Calculated properties

crystal & space group & case & method & local p-channel spin population (PAW-sphere projection) [electrons] \\
\hline
monoclinic HfO2 & P21/c & pair made of S at the O position and a Cu interstitial, charge +2, spin 1/2, on the O site with 3 Hf at a mean 2.08 Å, about C1 symmetry, nucleus: O with 1 Cu at 1.95 Å and 3 Hf at 2.14 to 2.18 Å, 1.95 Å from the atom with the most spin & HSE06 & 0.074 \\